DFT results

At the r²SCAN with HSE06 band edges level, crystalline MoYN₂ deposited on a-HfO₂, interfacial oxygen 7 nm⁻² (remark: a learned potential made the glass; doubtful) shows a hole barrier of 3.446 eV. At the r²SCAN with HSE06 band edges level, crystalline TiC deposited on a-Al₂O₃, interfacial oxygen 2 nm⁻² (remark: a learned potential made the glass; doubtful) shows a hole barrier of 4.592 eV. At the r²SCAN with HSE06 band edges level, GaZr deposited on a-HfO₂ (remark: a learned potential made the glass; doubtful) shows a hole barrier of 4.256 eV. According to r²SCAN with hybrid band edges, a-Ti₀.₇Ca₀.₃O₁.₇ deposited on 4H-SiC (remark: a learned potential made the glass) has a hole barrier of 2.269 eV. According to r²SCAN with HSE06 band edges, largely disordered HfLu deposited on a-HfO₂, interfacial oxygen 7 nm⁻² (remark: a learned potential made the glass; doubtful) has a hole barrier of 4.67 eV. According to r²SCAN with HSE06 band edges, crystalline Nb₃Ta deposited on a-Al₂O₃, interfacial oxygen 4.5 nm⁻² (remark: a learned potential made the glass; doubtful) has a hole barrier of 4.241 eV. According to r²SCAN+rVV10 with HSE06 band edges, Fm-3m Pt(100) on P4/nmm PbClF(001) (remark: this method failed a lab check: a barrier's change between two metals on one substrate) has a hole barrier of 2.76 eV. At the r²SCAN with hybrid band edges level, amorphous Al0.5Ta0.5O1.45N0.36 on GaN (remark: a learned potential made the glass) shows a hole barrier of 0.382 eV. At the r²SCAN with HSE06 band edges level, Tc₃Ba deposited on a-Al₂O₃ (remark: a learned potential made the glass; doubtful) shows a hole barrier of 5.15 eV. At the r²SCAN with HSE06 band edges level, Nb₃Co deposited on a-ZrO₂ (remark: a learned potential made the glass; doubtful) shows a hole barrier of 4.001 eV. According to r²SCAN with hybrid band edges, a-Nb₀.₇Mg₀.₃O₂.₀₅ deposited on 4H-SiC (remark: a learned potential made the glass) has a hole barrier of 2.591 eV. At the r²SCAN with hybrid band edges level, a-Ge₀.₉Mg₀.₁O₁.₉ deposited on GaN (remark: a learned potential made the glass) shows a hole barrier of 2.263 eV. At the r²SCAN with hybrid band edges level, a-Hf₀.₆Nb₀.₄O₂.₂ deposited on 4H-SiC (remark: a learned potential made the glass) shows a hole barrier of 2.225 eV. According to r²SCAN with HSE06 band edges, CaCd deposited on a-SiO₂ (remark: a learned potential made the glass; doubtful) has a hole barrier of 6.212 eV. At the r²SCAN+rVV10 with HSE06 band edges level, Bi₂Sn₂O₇(110) with a Pd₃S(001) overlayer (remark: this method failed a lab check: a barrier's change between two metals on one substrate) shows a hole barrier of 2.47 eV. According to r²SCAN with HSE06 band edges, crystalline VZrN2 on amorphous Al2O3 with 7 O/nm² between them (remark: a learned potential made the glass; doubtful) has a hole barrier of 2.835 eV. According to r²SCAN with HSE06 band edges, crystalline Re3Zr on amorphous HfO2 (remark: a learned potential made the glass; doubtful) has a hole barrier of 3.909 eV. According to r²SCAN with hybrid band edges, a-La₀.₉Mg₀.₁O₁.₄₅ deposited on GaN (remark: a learned potential made the glass) has a hole barrier of 0.209 eV. At the r²SCAN with HSE06 band edges level, FeSi3 on amorphous ZrO2 (remark: a learned potential made the glass; doubtful) shows a hole barrier of 3.965 eV. At the r²SCAN with HSE06 band edges level, Pb₃Mo deposited on a-Al₂O₃ (remark: a learned potential made the glass; doubtful) shows a hole barrier of 4.307 eV. According to r²SCAN with HSE06 band edges, largely disordered BaY on amorphous Al2O3 with 2 O/nm² between them (remark: a learned potential made the glass; doubtful) has a hole barrier of 5.447 eV. According to r²SCAN with hybrid band edges, a-Ga₀.₇Zr₀.₃O₁.₆₅ deposited on 4H-SiC (remark: a learned potential made the glass) has a hole barrier of 2.327 eV. At the r²SCAN+rVV10 with HSE06 band edges level, Bi₂Se₃O₁₀(100) with a CoPt(100) overlayer (remark: this method failed a lab check: a barrier's change between two metals on one substrate) shows a hole barrier of 2.39 eV. At the r²SCAN with HSE06 band edges level, Y3Ni on amorphous HfO2 (remark: a learned potential made the glass; doubtful) shows a hole barrier of 4.563 eV. At the r²SCAN with HSE06 band edges level, crystalline Hf3TaC4 on amorphous ZrO2 with 4.5 O/nm² between them (remark: a learned potential made the glass; doubtful) shows a hole barrier of 4.386 eV. At the r²SCAN with hybrid band edges level, amorphous In0.7La0.3O1.5 on 4H-SiC (remark: a learned potential made the glass) shows a hole barrier of 1.968 eV. According to r²SCAN with HSE06 band edges, largely disordered BeMo deposited on a-ZrO₂, interfacial oxygen 2 nm⁻² (remark: a learned potential made the glass; doubtful) has a hole barrier of 4.001 eV. According to r²SCAN with HSE06 band edges, crystalline TaV on amorphous ZrO2 (remark: a learned potential made the glass; doubtful) has a hole barrier of 4.089 eV. At the r²SCAN with HSE06 band edges level, crystalline V₃NbC₄ deposited on a-HfO₂, interfacial oxygen 7 nm⁻² (remark: a learned potential made the glass; doubtful) shows a hole barrier of 3.534 eV. At the r²SCAN with HSE06 band edges level, largely disordered Y deposited on a-ZrO₂ (remark: a learned potential made the glass; doubtful) shows a hole barrier of 4.396 eV. According to r²SCAN with hybrid band edges, a-Ga₀.₆La₀.₄O₁.₅ deposited on GaN (remark: a learned potential made the glass) has a hole barrier of 0.86 eV. According to r²SCAN with HSE06 band edges, crystalline MoTaN₂ deposited on a-ZrO₂, interfacial oxygen 4.5 nm⁻² (remark: a learned potential made the glass; doubtful) has a hole barrier of 3.351 eV.